Computed values

Within r²SCAN ΔSCF, an In atom (with a share of the trapped electrons; neighbours O at 2.06, 2.15 and 2.15 Å; nearest metal In at 2.74 Å; 4.9 Å from the defect) at interstitial H (charge -1; as a hydroxyl; nearest metals Zn at 2.5 Å, In at 2.5 Å, In at 2.7 Å, In at 2.8 Å and In at 3.0 Å) in a-In–Ga–Zn–O with cation ratio In:Ga:Zn = 4:1:1 (remark: not checked against measurements; a learned potential made the glass; metals trap two of the electrons, and in HSE06 such forms are almost never as stable as charge +1; includes a lasting rearrangement of the glass; without the cell's charged background, about 0.2 eV higher per unit of positive charge) is found to have an In 3d core-level binding energy shift relative to the In average in the defect-free film of -0.02 eV.

(111) cleavage through a layer of substitutional Bi on Cu sites in copper in #225 (6.03 Bi atoms/nm² (1 per 3 primitive surface cells), charge-neutral supercell, cleaved between atomic layers 2.06 Å apart) was studied in RPBE on rescaled r²SCAN geometries (remark: not checked against measurements; the guests by themselves already part the crystal), where its relaxed work of separation W_sep (both surfaces combined) equals 0.588 J m⁻².

Ta on Hf's site next to Zr on Hf's site in monoclinic HfO2 in P21/c (charge -1, spin 1, about C1 symmetry, nucleus: Ta with 7 O at 2.10 to 2.26 Å, part of the defect and with the most spin) was studied in HSE06 hybrid DFT (remark: transition-metal guests' couplings missed their lab check; much of the isotropic part may be the PAW potential's error; the PAW potential made test molecules' isotropic parts too large; the orbital term is left out, and may be large; the isotropic part lacks core polarization; in a test radical the isotropic part was over 25% off the all-electron value), where its ¹⁸¹Ta isotropic hyperfine constant a equals -420 MHz.

C on Si's site next to F on C's site in 4H-SiC in P63mc (4H polytype, charge +2, Cs symmetry) was studied in RPBE at r²SCAN's lattice, where its interatomic distance d_C–C from the defect C, averaged over 3 adjacent C atoms equals 1.555 Å and its average distance between the defect F atom and 2 neighboring Si atoms equals 1.958 Å.